Simulation summary

lutetium scandium aluminum oxide Lu₂ScAlO₆ (I4/m, tetragonal); DFT (PBE) (remark: doubtful); orientationally averaged effective hole mass (harmonic average): 1.079 m_e
barium zirconium titanium oxide Ba₂ZrTiO₆ (P4/mmm, tetragonal), uniaxially strained by -2% along [001]; DFT (PBEsol) (remark: doubtful); orientationally averaged effective hole mass (harmonic average): 1.259 m_e
Pb2ZrSiO6 (Amm2); r2SCAN+rVV10; orientationally averaged effective hole mass (harmonic average): 0.495 m_e
HfSnGeSi₃N₈ (Pm, monoclinic), at a pressure of 6 GPa; LAK (remark: doubtful); orientationally averaged effective hole mass (harmonic average): 1.506 m_e
ZrHf2S4Se2 (P3m1), +1% biaxial strain in the (0001) plane, other dimensions held; r2SCAN+rVV10; orientationally averaged effective hole mass (harmonic average): 0.344 m_e
In2ClI (Amm2), +2.4% biaxial strain in the (001) plane; LDA (VWN); orientationally averaged effective hole mass (harmonic average): 0.358 m_e
LuAlSi2O7 (C2/c); DFT (r2SCAN) (remark: doubtful); orientationally averaged effective hole mass (harmonic average): 2.309 m_e
scandium lutetium aluminum oxide ScLuAl₂O₆ (P2₁/c, monoclinic); DFT (r2SCAN); orientationally averaged effective hole mass (harmonic average): 1.284 m_e
sodium lithium niobium oxide NaLiNb₂O₆ (R3, rhombohedral); GLLB-SC; orientationally averaged effective hole mass (harmonic average): 3.555 m_e
GeSi₃O₈ (C2/m, monoclinic); DFT (r2SCAN); orientationally averaged effective hole mass (harmonic average): 1.259 m_e
cubic BaTiO₃ (Pm3̄m, cubic), at a pressure of 4 GPa; DFT (PBE) (remark: doubtful: the differences between the cells may be largely numerical noise or rounding); orientationally averaged effective hole mass (harmonic average): 1.129 m_e
lead zirconium titanium oxide Pb₂ZrTiO₆ (I4mm, tetragonal), under biaxial strain of -2.4% in the (001) plane; DFT-LDA; orientationally averaged effective hole mass (harmonic average): 0.478 m_e
MoWTe4 (C2/m), +3.6% uniaxial strain along [010]; rev-vdW-DF2 (remark: doubtful); orientationally averaged effective hole mass (harmonic average): 1.295 m_e; strain-induced change in total energy: 10.89 meV atom⁻¹
HfSiC₂ (P3m1, trigonal); DFT-LDA; orientationally averaged effective hole mass (harmonic average): 0.759 m_e
ZrSi2O6 (C222), on the lattice of GeSi2O6; DFT (PBE); orientationally averaged effective hole mass (harmonic average): 2.378 m_e
calcium chloride CaCl₂ (R3̄m, rhombohedral), in the unit cell of CdCl₂; r2SCAN+D3(BJ)-ATM; orientationally averaged effective hole mass (harmonic average): 1.140 m_e
matlockite-type BaFCl (P4/nmm), +0.5% uniaxial strain along [110]; DFT (PBE); orientationally averaged effective hole mass (harmonic average): 1.702 m_e; strain-induced change in total energy: 0.078 meV atom⁻¹; uniaxial stress (+ tensile, − compressive): 0.232 GPa
tungsten molybdenum selenide WMoSe₄ (P6̄m2, hexagonal); DFT-LDA; orientationally averaged effective hole mass (harmonic average): 0.894 m_e
ScSi₂TaO₈ (I4̄m2, tetragonal); DFT (r2SCAN); orientationally averaged effective hole mass (harmonic average): 2.529 m_e
VCoSi (F-43m); DFT (PBE); orientationally averaged effective hole mass (harmonic average): 0.692 m_e
SrGeTi₂O₆ (P4mm, tetragonal); DFT (r2SCAN); orientationally averaged effective hole mass (harmonic average): 0.661 m_e
SnPbZrTiO₆ (Imm2, orthorhombic), under biaxial strain of -2.4% in the (001) plane; DFT (r2SCAN); orientationally averaged effective hole mass (harmonic average): 0.628 m_e; strain-induced change in total energy: 4.491 meV atom⁻¹; half-trace of the in-plane stress tensor (compression negative): -2.046 GPa
antifluorite K₂Se, under biaxial strain of +1.5% in the (001) plane; DFT (r2SCAN) (remark: doubtful); orientationally averaged effective hole mass (harmonic average): 3.123 m_e
scandium indium nitride ScInN₂ (R3̄m, rhombohedral), +1.6% uniaxial deformation along [0001], cell otherwise fixed; DFT (PBEsol); orientationally averaged effective hole mass (harmonic average): 0.409 m_e; strain-induced change in total energy: 3.190 meV atom⁻¹; uniaxial stress (+ tensile, − compressive): 5.619 GPa
In₃Al₄P₃As₄ (R3m, rhombohedral), under biaxial strain of +1.6% in the (0001) plane; DFT (PBEsol); orientationally averaged effective hole mass (harmonic average): 0.214 m_e; strain-induced change in total energy: 5.426 meV atom⁻¹; half-trace of the in-plane stress tensor (compression negative): 2.240 GPa
KSrZrNbO₆ (P4/nmm, tetragonal); DFT (PBEsol) (remark: doubtful); orientationally averaged effective hole mass (harmonic average): 1.575 m_e
cubic ZnS, under biaxial strain of -2.4% in the (001) plane; revPBE; orientationally averaged effective hole mass (harmonic average): 0.381 m_e; vs expt.: unstrained ZnS (zincblende, F-43m): hole mass = 0.59 m_e (300 K)
lead zinc sulfide PbZnS₂ (R3m, rhombohedral); DFT (PBE); orientationally averaged effective hole mass (harmonic average): 0.639 m_e
cadmium zinc tin oxide CdZnSnO₄ (Pmc2₁, orthorhombic), at a pressure of 16 GPa; PW91 (remark: doubtful); orientationally averaged effective hole mass (harmonic average): 2.071 m_e
Cu₃NbSe₃S (R3m, rhombohedral), under biaxial strain of -1% in the (112̄0) plane; DFT (r2SCAN); orientationally averaged effective hole mass (harmonic average): 0.628 m_e; strain-induced change in total energy: 1.126 meV atom⁻¹; half-trace of the in-plane stress tensor (compression negative): -0.826 GPa
tungsten molybdenum sulfide WMoS₄, freestanding sheet, uniaxial strain εyy = +1%, y in-plane and ⊥ shortest lattice vector; DFT (PBEsol); orientationally averaged effective hole mass (harmonic average): 0.481 m_e; strain-induced change in total energy: 1.007 meV atom⁻¹; 2D uniaxial stress σ (positive in tension): 1.299 N/m
TiSi₃O₈ (P4̄m2, tetragonal); rSCAN (remark: doubtful); orientationally averaged effective hole mass (harmonic average): 1.547 m_e